the gas-phase ion-pair formation e⁻ + BMe2(CH2Ph) → BMe(CH2Ph)⁺ (rearranged) + CH3⁻ + e⁻ by B2GP-PLYP-D3(BJ)//ωB97X-D3(BJ) (remark: not checked against measurements) -> thermochemical threshold energy at 0 K 10.02 eV
the gas-phase dissociative electron attachment e⁻ + SiCpMe3 → SiCpMe2 + CH3⁻ by CCSD(T)//ωB97X-D3(BJ) (remark: not checked against measurements) -> thermochemical threshold energy at 0 K 3.87 eV